Computed values

amorphous InGaZnO4, Zn atom (bonded to 4 O; 3.14 Å from the defect) at an O vacancy holding one H (charge +1; as H on metal; the missing O was bonded to 2 In and 2 Zn; nearest metals In at 2.0 Å, Zn at 2.2 Å, Zn at 2.2 Å, In at 2.6 Å and Zn at 3.2 Å) / DFT-r2SCAN (remark: such values missed their lab check; a learned potential made the glass) / quadrupole coupling C_Q of ⁶⁷Zn 23.5 MHz / field-gradient asymmetry η 0.42